First-principles data

clean GaN(10-10), ordered monolayer of the phosphonic acid C12H11O3P (R-PO(OH)2 → RPO3H* + H*, R = biphenyl-4-yl, H* on a surface anion), 4.06 molecules per square nanometre, with 2 in the computational cell; rev-vdW-DF2 (remark: protons moved, so the layer isn't quite the equation's product); average number of bonds to the surface: 1.5 per molecule; average adsorbate–substrate bond length d(O–Ga): 1.85 Å
bare (111)-oriented nickel surface, ordered monolayer of the phosphonic acid C12H11O3P (R-PO(OH)2 → RPO3H* + ½ H2, R = biphenyl-4-yl), 3.85 molecules per square nanometre, with 2 in the computational cell; rev-vdW-DF2; average number of bonds to the surface: 3 per molecule; average adsorbate–substrate bond length d(O–Ni): 2.08 Å
bare (110)-oriented molybdenum surface, ordered monolayer of the sulfonic acid C6H6O3S (R-SO3H → RSO3* + ½ H2, R = phenyl), 3.58 molecules per square nanometre, with 1 in the computational cell; rev-vdW-DF2; average number of bonds to the surface: 3 per molecule; average adsorbate–substrate bond length d(O–Mo): 2.25 Å